Computed values

[RPBE//rev-vdW-DF2] elementary step Al(C2H5)I2* → Al(C2H5)I* + I* on the Al/Cu-terminated η2-CuAl(001) surface, with cell axes ordered b < c < a (remark: this method puts whole depositions too far uphill): reaction energy (each species adsorbed separately) = 0.10 eV
[HSE06] anatase TiO2 [I41/amd], Cu in an interstitial position, in the lowest-energy configuration along its migration path (remark: not checked against measurements): relaxation volume (charge +1, Fermi level at the valence band top) = 6.5 Å³, relaxation volume (charge +1, Fermi level at the conduction band bottom) = 6.2 Å³
[r²SCAN ΔSCF on r²SCAN+rVV10 geometries] fluorinated wurtzite ZnO(10-10), with 11.9 F per nm², surface F atom (bonded to Zn, and to Al of the adsorbate; 0.1 Å below the adsorbate-free surface's top heavy atom) beside reacted AlMe2Cl (split into C2H6Al (on F, O and Zn) and Cl (on Zn)), coverage 0.75 per nm² (remark: its lab check passed, but had no case like this; the surface is metastable, as it has a lower form; other products may be lower): core-level F 1s binding energy (from the vacuum level of the adsorbate-free surface, calibrated to one measured line) = 691.95 eV
[r²SCAN+rVV10] perovskite KTaO3 with 1 Nb for Ta in 8 formula units, stress-free, space group R3m (remark: not checked against measurements): mean bond length of K = 2.817 Å, shortest bond of K = 2.799 Å, effective coordination number of K = 12.0, largest displacement of K from its ideal site = 0.02 Å, mean bond length of Ta = 1.991 Å, shortest bond of Ta = 1.948 Å
[PBEsol] α-cristobalite SiO2(101) with 4.9 single silanols per nm², band of the C-C stretch of CH bonded to two C and Hf (mixed with the bend of CH bonded to two C and Hf; C-C stretch of CH3 bonded to C; the 3rd highest in wavenumber of 3 such; 2 modes per cell) at the reacting site after the step O-H* + Hf(MeCp)2Me(OMe) → O-Hf(MeCp)2Me* + MeOH, 1.6 nm² cell (remark: not checked against measurements; the product may have lower forms): infrared intensity (per cell, field normal to the surface) = 0.0 km/mol
[rev-vdW-DF2] the reaction CO2* → CO* + O* on Ru(10-15) precovered with 8.9 CO per nm², 1.35 nm² cell (remark: this method missed its lab check on clean surfaces' barriers; the layer rearranges into a higher form than its reference, and a lower one may exist; the search may have missed a lower arrangement of the layer; any barrier to entering the layer is left out): energy of the transition state relative to the gas-phase reactant = 0.29 eV
[r²SCAN with HSE06 band edges] ScAl7N8 [Cm], Au dopant on an Al site, chemically ordered alloy, host site 2a with 4-fold N coordination, d_avg = 1.91 Å, in the growth limit that most favors the defect, μ_Au = 0 eV and μ_Al = -2.23 eV vs. the elements (remark: the host itself is unstable; the chemical potentials are unsure; the defect may not keep this charge in a larger cell; an unsure finite-size correction; not checked against measurements): formation energy with Fermi level at valence band top (charge +3) = 3.93 eV
[CCSD(T)//ωB97X-D3(BJ)] MoO2Cl2 + GeH4 → MoH(O)2Cl + GeH3Cl (gas-phase ligand exchange) (remark: not checked against measurements): reaction enthalpy at 298 K = 65.5 kJ/mol
[r²SCAN on HSE06 geometries] 3C-SiC [F-43m], Ag dopant on a Si site, 3C polytype, charge -2, spin 1/2, about C3v symmetry, nucleus: Si with 4 C at 1.84 to 1.91 Å, 1.84 Å from the atom with the most spin, mean of 3 alike: net spin on the atom (in its Voronoi cell) = 0.006 electrons
[r²SCAN] c-BN, complex of a N-site vacancy and a C dopant on a N site, charge +2, Cs symmetry, local vibrational mode: the only one, mainly a stretch of B-C (remark: may lie within the host's longitudinal optical band): isotope shift of the harmonic wavenumber (¹³C in place of ¹²C at the defect's C) = -20.4 cm-1, isotope shift of the harmonic wavenumber (¹⁰B in place of ¹¹B at a B 1.48 Å from the defect's C) = 28.8 cm-1
[optB88-vdW//rev-vdW-DF2] chlorine adatom on Si-terminated CoSi2(111) bearing 9.9 preadsorbed chlorine atoms per square nanometre, surface cell area 1.12 nm² (remark: the same calculation in rev-vdW-DF2 missed its lab check on clean surfaces; the surface itself rearranges; the layer rearranges into a lower form than its reference; the layer has a lower arrangement that the search missed; may include a further rebuilding of the surface): adsorption energy (negative if bound) = -2.61 eV
[PBEsol] ZrC [Fm-3m], tensile loading in the [111] direction, uniaxial stress state (remark: not checked against measurements; in r2SCAN an instability sets in before the peak): engineering tensile strain at the peak stress = 35 %